First-principles data

Compound & Symmetry & Case & Method & Remark & Result & experiment \\
\hline
Ga$_2$InSb$_3$ & P6$_3$mc & - & DFT-PBEsol & - & minimum optical phonon frequency ω$_{min}$ at the Γ point (imaginary modes negative) 24.66 cm^-1; average lattice thermal conductivity at 300 K 9.759 W m-1 K-1; lattice thermal conductivity κ$_⊥$ (normal to c) at 300 K 10.70 W m-1 K-1; orientation-averaged phonon thermal conductivity at 300 K for isotopically pure material 9.870 W m-1 K-1 & - \\
C$_2$InO$_6$Rb & R$\bar{3}$ & - & SevenNet-0 (machine-learned potential) & - & minimum optical phonon frequency ω$_{min}$ at the Γ point (imaginary modes negative) 64.63 cm^-1 & - \\
MoZr$_5$ & Cmmm & - & DFT-r2SCAN & without LO-TO splitting & highest-frequency Γ mode without LO–TO splitting 193 cm^-1 & - \\
TiSi4C5 & P3m1 & - & optB88-vdW & - & electron effective mass m* 1.00 m_e & - \\
PdS$_3$Si & C2/m & - & TASK & - & electron effective mass m* 0.70 m_e & - \\
SrCu2SiSe4 & I-42m & on the lattice of CaCu2SiSe4 & MACE-MPA-0 (machine-learned potential) & - & minimum optical phonon frequency ω$_{min}$ at the Γ point (imaginary modes negative) 24.19 cm^-1 & - \\
VP$_4$ (vanadium tetraphosphide) & C2/c & - & DFT-PBEsol & without LO-TO splitting & highest-frequency Γ mode without LO–TO splitting 502 cm^-1 & - \\
Mg$_3$N$_2$ (magnesium nitride) & P6$_3$/mmc & - & DFT (LDA) & - & minimum optical phonon frequency ω$_{min}$ at the Γ point (imaginary modes negative) 140.1 cm^-1 & - \\
TiIn3 & I4/mmm & - & MACE-MPA-0 (machine-learned potential) & - & bulk modulus K 75 GPa & - \\
FHLa$_2$Se$_2$ & P$\bar{6}$m2 & - & SCAN & - & atomic volume 20.5 Å^3/atom & - \\
Cd$_2$Hg$_4$STe$_5$ & P3m1 & +1% [1$\bar{1}$00] uniaxial strain & DFT-PBEsol & - & minimum optical phonon frequency ω$_{min}$ at the Γ point (imaginary modes negative) 14.81 cm^-1 & - \\
Rh2Cu3Al3 & P-62m & - & optB88-vdW & - & ΔH$_f$ -0.49 eV/atom & - \\
Au$_4$LaSn & P6/mmm & - & DFT-PBEsol & - & bulk modulus K 100 GPa & - \\
Bi$_2$In$_2$Se$_5$ & P$\bar{3}$m1 & biaxially strained by -1.5% in the (0001) plane & SevenNet-0+D3(BJ) (machine-learned potential) & - & energy relative to the unstrained structure 2.027 meV per atom; mean in-plane stress (negative in compression) -0.829 GPa & - \\
CHfNb & Pmn2$_1$ & - & DFT-r2SCAN & - & DOS near E$_F$ (about ±0.2 eV) 0.357 states/eV per atom; isotropically averaged Drude plasma energy 3.684 eV; direction-averaged ρλ 17.26 10⁻¹⁶ Ω m² & - \\
scheelite zirconium germanate & - & pressurized to 15 GPa & PET-OMAD-S (machine-learned potential) & - & bulk modulus K 283 GPa & ZrGeO4 (I41/a) at ambient pressure: bulk modulus = 238 GPa \\